Relaxed structures from a DFT study of AlH(CH3)2 adsorbed on Al/Ni-terminated NiAl(110) precovered with 3.2 CH2CHCH2 per nm²

They can include metastable forms and reference structures, such as a clean host or a free molecule. Learned potentials proposed many of the starting structures, and made any amorphous part.

A slab (Al33C11H22Ni32), relaxed in rev-vdW-DF2 with the first 32 atoms held:
98
Lattice="9.9787 0 0 -3.3262 9.408 0 0 0 25" pbc="T T F"
Ni 0 0 6
Al 2.495 0 6
Ni 4.989 0 6
Al 7.484 0 6
Al -0.832 2.352 6
Ni 1.663 2.352 6
Al 4.158 2.352 6
Ni 6.652 2.352 6
Ni -1.663 4.704 6
Al 0.832 4.704 6
Ni 3.326 4.704 6
Al 5.821 4.704 6
Al -2.495 7.056 6
Ni 0 7.056 6
Al 2.495 7.056 6
Ni 4.989 7.056 6
Al 0.832 1.176 8.037
Ni 3.326 1.176 8.037
Al 5.821 1.176 8.037
Ni 8.316 1.176 8.037
Ni 0 3.528 8.037
Al 2.495 3.528 8.037
Ni 4.989 3.528 8.037
Al 7.484 3.528 8.037
Al -0.832 5.88 8.037
Ni 1.663 5.88 8.037
Al 4.158 5.88 8.037
Ni 6.653 5.88 8.037
Ni -1.663 8.232 8.037
Al 0.832 8.232 8.037
Ni 3.326 8.232 8.037
Al 5.821 8.232 8.037
Al 2.492 0.027 10.039
Ni 9.97 0.02 9.989
Ni 6.63 2.351 10.041
Ni -1.653 4.714 10.038
Al 5.839 4.752 10.033
Al 7.454 7.046 10.046
Ni -0.032 7.052 9.973
Al 2.497 7.08 10.028
Al 7.444 0.008 10.089
Al 4.135 2.33 10.115
Al -0.827 2.364 10.087
Ni 3.328 4.648 10.107
Al 0.813 4.659 10.078
Ni 4.982 7.082 10.06
Ni 4.982 0.017 10.155
Ni 1.676 2.38 10.206
Ni 1.651 5.891 11.877
Ni 8.251 1.219 12.038
Ni 5.095 3.631 11.988
Al 7.484 3.555 11.987
Al 4.124 5.914 12.007
Al 0.789 8.139 12.043
Ni -1.688 8.257 11.956
Al 5.821 8.321 12.009
Al 0.742 1.164 12.087
Al 5.75 1.267 12.144
Al -0.847 5.925 12.059
Ni 3.247 1.022 12.18
Ni -0.08 3.583 12.239
Ni 6.61 6.049 12.212
Ni 3.288 8.133 12.199
Al 2.581 3.515 12.273
H 3.463 1.144 13.747
C 6.847 0.933 13.93
C 5.78 3.833 13.899
H 7.959 0.965 14.04
C 5.683 5.288 14.04
C 2.979 8.999 14.134
H 6.77 3.487 14.247
C 3.749 7.833 14.224
Al -0.978 9.097 14.189
C 0.833 3.324 14.277
C 2.195 3.853 14.278
C -0.337 4.101 14.267
H 4.69 5.67 14.3
C 6.797 6.127 14.26
H 5.013 3.266 14.446
H 1.935 8.953 14.445
H 0.726 2.266 14.512
H -0.231 5.158 14.534
H 4.807 7.932 14.483
H 6.408 1.674 14.61
H -1.249 3.629 14.641
H 2.241 4.917 14.55
H 7.727 5.673 14.604
H 3.252 6.954 14.64
H 6.638 7.134 14.646
H 0.891 7.191 14.832
H 2.899 3.248 14.867
H -0.053 0.537 15.151
C 0.113 7.812 15.302
C 0.931 0.208 15.522
H -0.634 7.118 15.727
H -2.572 8.711 16.129
H 1.299 0.978 16.223
H 0.569 8.335 16.162

A slab (Al33C11H22Ni32), relaxed in rev-vdW-DF2 with the first 32 atoms held:
98
Lattice="9.9787 0 0 -3.3262 9.408 0 0 0 25" pbc="T T F"
Ni 0 0 6
Al 2.495 0 6
Ni 4.989 0 6
Al 7.484 0 6
Al -0.832 2.352 6
Ni 1.663 2.352 6
Al 4.158 2.352 6
Ni 6.652 2.352 6
Ni -1.663 4.704 6
Al 0.832 4.704 6
Ni 3.326 4.704 6
Al 5.821 4.704 6
Al -2.495 7.056 6
Ni 0 7.056 6
Al 2.495 7.056 6
Ni 4.989 7.056 6
Al 0.832 1.176 8.037
Ni 3.326 1.176 8.037
Al 5.821 1.176 8.037
Ni 8.316 1.176 8.037
Ni 0 3.528 8.037
Al 2.495 3.528 8.037
Ni 4.989 3.528 8.037
Al 7.484 3.528 8.037
Al -0.832 5.88 8.037
Ni 1.663 5.88 8.037
Al 4.158 5.88 8.037
Ni 6.653 5.88 8.037
Ni -1.663 8.232 8.037
Al 0.832 8.232 8.037
Ni 3.326 8.232 8.037
Al 5.821 8.232 8.037
Al 2.499 0.01 10.034
Al -0.789 2.388 10.027
Al 5.854 4.73 10.031
Al 7.466 7.03 10.043
Ni -0.013 7.053 9.986
Al 2.51 7.083 10.036
Ni 6.649 9.402 9.987
Al 4.154 2.314 10.135
Ni 6.635 2.321 10.05
Ni 3.338 4.632 10.094
Ni -1.646 4.713 10.055
Al 0.837 4.67 10.092
Ni 5.005 7.068 10.062
Al 4.117 9.381 10.072
Ni 4.988 0.024 10.183
Ni 1.697 2.37 10.183
Ni 8.327 1.23 11.85
Ni 1.705 5.918 11.904
Al 7.517 3.5 11.992
Ni 5.127 3.611 11.998
Al 4.147 5.881 11.975
Ni -1.688 8.22 11.953
Al 0.742 1.149 12.064
Al -0.818 5.911 12.066
Al 0.82 8.142 12.074
Al 5.826 8.298 12.069
Ni 3.188 1.007 12.152
Ni -0.056 3.569 12.223
Ni 6.648 5.987 12.184
Ni 3.395 8.152 12.2
Al 5.746 1.239 12.266
Al 2.608 3.487 12.252
H 3.263 1.227 13.716
C 5.725 3.733 13.936
C 5.66 5.188 14.028
C 4.39 8.256 14.08
C 6.162 0.808 14.238
C 2.204 3.958 14.229
C -0.334 4.131 14.237
C 6.779 6.026 14.24
C 3.081 8.777 14.214
Al -1.045 9.116 14.18
H 6.689 3.346 14.306
C 0.86 3.39 14.25
H 4.656 5.578 14.254
H 5.197 8.973 14.288
H 2.222 5.038 14.44
H 0.792 2.334 14.504
H 4.92 3.205 14.462
H -0.26 5.192 14.502
H 4.563 7.284 14.533
H 7.049 1.364 14.579
H -1.231 3.634 14.616
H 7.694 5.561 14.607
H 6.624 7.032 14.626
H 2.317 8.111 14.609
H 5.273 1.093 14.815
H 2.92 3.408 14.857
H 0.704 7.149 14.874
H -0.058 0.771 15.168
C 0.021 7.87 15.348
C 0.867 0.276 15.5
H -0.736 7.277 15.893
H -2.765 8.762 16.027
H 0.587 8.431 16.112
H 1.329 0.925 16.266

A slab (Al33C11H22Ni32), relaxed in rev-vdW-DF2 with the first 32 atoms held:
98
Lattice="9.9787 0 0 -3.3262 9.408 0 0 0 25" pbc="T T F"
Ni 0 0 6
Al 2.495 0 6
Ni 4.989 0 6
Al 7.484 0 6
Al -0.832 2.352 6
Ni 1.663 2.352 6
Al 4.158 2.352 6
Ni 6.652 2.352 6
Ni -1.663 4.704 6
Al 0.832 4.704 6
Ni 3.326 4.704 6
Al 5.821 4.704 6
Al -2.495 7.056 6
Ni 0 7.056 6
Al 2.495 7.056 6
Ni 4.989 7.056 6
Al 0.832 1.176 8.037
Ni 3.326 1.176 8.037
Al 5.821 1.176 8.037
Ni 8.316 1.176 8.037
Ni 0 3.528 8.037
Al 2.495 3.528 8.037
Ni 4.989 3.528 8.037
Al 7.484 3.528 8.037
Al -0.832 5.88 8.037
Ni 1.663 5.88 8.037
Al 4.158 5.88 8.037
Ni 6.653 5.88 8.037
Ni -1.663 8.232 8.037
Al 0.832 8.232 8.037
Ni 3.326 8.232 8.037
Al 5.821 8.232 8.037
Ni -0.002 0.034 9.995
Al 2.501 0.028 10.032
Ni 6.644 2.352 10.048
Ni -1.659 4.708 10.035
Al 5.839 4.749 10.036
Ni -0.025 7.053 9.964
Al 2.497 7.063 10.039
Al 7.45 7.053 10.04
Ni 4.995 0.01 10.148
Al 7.45 0.004 10.089
Al 4.152 2.326 10.117
Al -0.814 2.372 10.084
Ni 3.323 4.629 10.126
Al 0.813 4.655 10.07
Ni 4.976 7.073 10.069
Ni 1.694 2.382 10.207
Ni 1.623 5.857 11.898
Ni -1.676 8.269 11.947
Ni 8.285 1.227 12.022
Ni 5.111 3.632 11.998
Al 7.494 3.553 12.005
Al -0.866 5.949 12.013
Al 4.12 5.897 12.017
Al 0.802 8.129 12.033
Al 5.829 8.319 12.003
Al 0.766 1.166 12.094
Al 5.772 1.255 12.138
Ni 3.277 1.01 12.173
Ni 6.623 6.054 12.217
Ni 3.298 8.114 12.2
Al 2.599 3.479 12.312
Ni -0.079 3.591 12.252
H 3.589 1.078 13.722
C 6.865 0.92 13.92
C 5.872 3.843 13.894
H 7.977 0.957 14.017
C 5.794 5.297 14.066
C 3.01 8.98 14.127
H 6.855 3.472 14.239
C 3.791 7.822 14.219
Al -0.945 9.117 14.181
C 2.29 3.752 14.342
C 0.921 4.258 14.285
H 0.808 5.347 14.317
H 4.814 5.69 14.35
C 6.915 6.129 14.261
H 5.096 3.278 14.433
C -0.246 3.488 14.357
H 1.969 8.929 14.448
H 4.851 7.929 14.471
H 6.432 1.656 14.61
H 7.865 5.68 14.561
H 3.305 6.938 14.641
H -0.173 2.457 14.697
H -1.164 3.993 14.662
H 6.772 7.135 14.658
H 2.391 2.773 14.827
H 2.995 4.479 14.766
H 0.945 7.269 14.912
H -0.042 0.503 15.046
C 0.109 7.845 15.335
C 0.957 0.31 15.465
H -0.626 7.111 15.71
H 1.252 1.198 16.049
H 0.489 8.383 16.222
H -2.483 8.894 16.192

A slab (Al33C11H22Ni32), relaxed in rev-vdW-DF2 with the first 32 atoms held:
98
Lattice="9.9787 0 0 -3.3262 9.408 0 0 0 25" pbc="T T F"
Ni 0 0 6
Al 2.495 0 6
Ni 4.989 0 6
Al 7.484 0 6
Al -0.832 2.352 6
Ni 1.663 2.352 6
Al 4.158 2.352 6
Ni 6.652 2.352 6
Ni -1.663 4.704 6
Al 0.832 4.704 6
Ni 3.326 4.704 6
Al 5.821 4.704 6
Al -2.495 7.056 6
Ni 0 7.056 6
Al 2.495 7.056 6
Ni 4.989 7.056 6
Al 0.832 1.176 8.037
Ni 3.326 1.176 8.037
Al 5.821 1.176 8.037
Ni 8.316 1.176 8.037
Ni 0 3.528 8.037
Al 2.495 3.528 8.037
Ni 4.989 3.528 8.037
Al 7.484 3.528 8.037
Al -0.832 5.88 8.037
Ni 1.663 5.88 8.037
Al 4.158 5.88 8.037
Ni 6.653 5.88 8.037
Ni -1.663 8.232 8.037
Al 0.832 8.232 8.037
Ni 3.326 8.232 8.037
Al 5.821 8.232 8.037
Ni 4.974 0.021 9.999
Al 7.503 0.009 10.043
Ni 6.671 2.345 10.035
Al 5.781 4.675 10.045
Al 2.484 7.073 10.004
Ni 4.975 7.051 10.004
Al -0.826 2.358 10.089
Ni 1.693 2.354 10.055
Al 4.168 2.375 10.088
Ni -1.662 4.724 10.097
Al 0.795 4.684 10.101
Ni 3.328 4.706 10.059
Ni -0.043 7.032 10.149
Al -2.481 7.082 10.098
Al -0.821 9.395 10.097
Ni 6.653 9.404 10.051
Ni 6.575 5.85 11.9
Ni 1.706 5.966 11.924
Al 0.878 1.15 11.988
Al 5.841 1.128 12.004
Al 7.414 3.55 12.021
Ni 3.306 8.234 11.95
Ni 3.386 1.249 12.119
Ni 8.283 1.177 12.123
Al 2.421 3.614 12.056
Al 4.13 5.948 12.13
Al 5.774 8.21 12.073
Al 0.85 8.274 12.079
Ni 4.95 3.577 12.246
Ni -1.724 8.291 12.218
Ni -0.026 3.382 12.26
Al -0.819 5.826 12.251
C 3.796 1.48 14.11
C 8.437 1.5 14.144
C -0.987 2.854 14.194
C 3.986 2.932 14.159
C -1.093 7.71 14.219
C -2.281 8.465 14.232
C 0.399 3.138 14.279
C 5.234 3.585 14.298
C -1.043 6.245 14.271
H 3.094 3.536 14.381
H -0.16 8.24 14.45
H 9.113 0.702 14.477
H 4.667 0.927 14.499
H 7.415 1.39 14.526
H 8.299 3.662 14.463
H 6.777 7.952 14.534
H 1.105 0.087 14.593
H 2.893 1.139 14.635
H 1.057 2.311 14.566
H 6.081 2.984 14.638
H -1.984 5.808 14.641
H 0.704 4.1 14.694
H 5.244 4.613 14.668
H -0.182 5.873 14.842
H 3.917 8.245 15.206
C 4.329 8.307 16.231
H 5.108 7.531 16.312
Al 8.327 0.71 16.656
H -0.073 0.931 16.873
H 6.055 1.963 16.939
H 3.51 8.017 16.911
H 7.41 3.113 17.078
C 7.083 2.088 17.317
H 7.022 2.032 18.418

A slab (Al33C11H22Ni32), relaxed in rev-vdW-DF2 with the first 32 atoms held:
98
Lattice="9.9787 0 0 -3.3262 9.408 0 0 0 27.5" pbc="T T F"
Ni 0 0 6
Al 2.495 0 6
Ni 4.989 0 6
Al 7.484 0 6
Al -0.832 2.352 6
Ni 1.663 2.352 6
Al 4.158 2.352 6
Ni 6.652 2.352 6
Ni -1.663 4.704 6
Al 0.832 4.704 6
Ni 3.326 4.704 6
Al 5.821 4.704 6
Al -2.495 7.056 6
Ni 0 7.056 6
Al 2.495 7.056 6
Ni 4.989 7.056 6
Al 0.832 1.176 8.037
Ni 3.326 1.176 8.037
Al 5.821 1.176 8.037
Ni 8.316 1.176 8.037
Ni 0 3.528 8.037
Al 2.495 3.528 8.037
Ni 4.989 3.528 8.037
Al 7.484 3.528 8.037
Al -0.832 5.88 8.037
Ni 1.663 5.88 8.037
Al 4.158 5.88 8.037
Ni 6.653 5.88 8.037
Ni -1.663 8.232 8.037
Al 0.832 8.232 8.037
Ni 3.326 8.232 8.037
Al 5.821 8.232 8.037
Ni 4.973 0.025 10.003
Al 7.5 0.013 10.048
Ni 6.669 2.348 10.033
Al 5.78 4.678 10.048
Al 2.483 7.075 10.005
Ni 4.975 7.056 10.006
Ni 6.649 9.403 10.049
Al -0.829 2.357 10.092
Ni 1.689 2.352 10.053
Al 4.166 2.376 10.089
Ni -1.663 4.724 10.097
Al 0.794 4.684 10.101
Ni 3.328 4.709 10.059
Ni -0.046 7.03 10.15
Al -2.483 7.083 10.099
Al -0.823 9.395 10.098
Ni 6.577 5.855 11.904
Ni 1.704 5.967 11.924
Al 5.841 1.134 12.008
Al 0.869 1.15 11.988
Al 7.411 3.553 12.025
Ni 3.301 8.237 11.954
Ni 3.377 1.248 12.119
Ni 8.276 1.187 12.144
Al 2.421 3.615 12.051
Al 4.13 5.953 12.131
Al 5.767 8.219 12.081
Al 0.847 8.276 12.075
Ni 4.945 3.577 12.248
Ni -1.732 8.289 12.224
Ni -0.024 3.385 12.252
Al -0.825 5.83 12.257
C 3.761 1.488 14.112
C 8.408 1.48 14.166
C 8.961 2.831 14.194
C 3.972 2.938 14.156
C -1.079 7.717 14.224
C -2.284 8.446 14.242
C 0.369 3.133 14.271
C 5.229 3.571 14.298
C -0.993 6.254 14.283
H 3.087 3.555 14.376
H 8.266 3.649 14.433
H -0.158 8.273 14.439
H 4.623 0.923 14.503
H 6.783 7.915 14.541
H 1.078 0.076 14.581
H 9.066 0.716 14.594
H 2.852 1.161 14.635
H 7.409 1.395 14.61
H 1.038 2.313 14.557
H 6.069 2.955 14.632
H 0.662 4.097 14.688
H 5.261 4.599 14.666
H -1.902 5.792 14.695
H -0.098 5.91 14.817
H 4.631 2.007 17.103
H 7.018 4.455 17.177
H 3.871 3.542 17.491
C 4.553 2.775 17.892
Al 6.323 3.522 18.283
H 4.071 2.305 18.761
H 8.271 2.68 19.717
C 7.303 3.159 19.94
H 7.547 4.095 20.469
H 6.76 2.509 20.64

A slab (Al32C9H15Ni32), relaxed in rev-vdW-DF2 with the first 32 atoms held:
88
Lattice="9.9787 0 0 -3.3262 9.408 0 0 0 25" pbc="T T F"
Ni 0 0 6
Al 2.495 0 6
Ni 4.989 0 6
Al 7.484 0 6
Al -0.832 2.352 6
Ni 1.663 2.352 6
Al 4.158 2.352 6
Ni 6.652 2.352 6
Ni -1.663 4.704 6
Al 0.832 4.704 6
Ni 3.326 4.704 6
Al 5.821 4.704 6
Al -2.495 7.056 6
Ni 0 7.056 6
Al 2.495 7.056 6
Ni 4.989 7.056 6
Al 0.832 1.176 8.037
Ni 3.326 1.176 8.037
Al 5.821 1.176 8.037
Ni 8.316 1.176 8.037
Ni 0 3.528 8.037
Al 2.495 3.528 8.037
Ni 4.989 3.528 8.037
Al 7.484 3.528 8.037
Al -0.832 5.88 8.037
Ni 1.663 5.88 8.037
Al 4.158 5.88 8.037
Ni 6.653 5.88 8.037
Ni -1.663 8.232 8.037
Al 0.832 8.232 8.037
Ni 3.326 8.232 8.037
Al 5.821 8.232 8.037
Ni 9.962 0.011 9.986
Ni 6.65 2.34 10.036
Al -0.795 2.389 10.05
Al 5.847 4.739 10.041
Ni -0.005 7.036 9.985
Al -0.849 9.39 9.992
Ni 5 0.008 10.134
Al 4.168 2.345 10.104
Ni 1.671 2.385 10.13
Ni -1.659 4.715 10.075
Al 0.822 4.67 10.1
Ni 3.335 4.657 10.082
Al 7.468 7.046 10.061
Al 2.505 7.086 10.053
Ni 4.999 7.071 10.071
Al 4.116 9.386 10.081
Ni 3.222 1.044 11.9
Ni 8.316 1.215 11.88
Ni 1.671 5.907 11.915
Al 7.496 3.488 12.021
Ni 5.105 3.63 12.009
Al 4.113 5.899 12.004
Ni -1.678 8.252 11.957
Al 0.785 1.145 12.091
Al -0.826 5.923 12.083
Al 0.779 8.175 12.087
Al 5.816 8.325 12.062
Al 5.752 1.237 12.229
Al 2.578 3.499 12.243
Ni 6.622 6.023 12.193
Ni 3.359 8.175 12.236
Ni -0.074 3.566 12.258
C 5.778 3.808 13.933
C 5.721 5.267 14.042
C 5.666 0.746 14.239
C 6.833 6.12 14.239
C 4.037 8.3 14.241
C 2.695 8.729 14.237
C 0.812 3.084 14.282
C 2.237 3.422 14.29
H 6.741 3.405 14.298
C -0.238 4.017 14.32
H 4.722 5.658 14.283
H 0.55 2.035 14.471
H 4.974 3.283 14.464
H 1.932 7.994 14.515
H 4.797 9.061 14.453
H 4.652 0.944 14.614
H 0.013 5.047 14.593
H 7.769 5.682 14.588
H 6.663 7.132 14.611
H 2.864 2.641 14.74
H -1.208 3.671 14.681
H 2.449 4.409 14.726
H 4.257 7.323 14.667
H 6.403 1.354 14.786
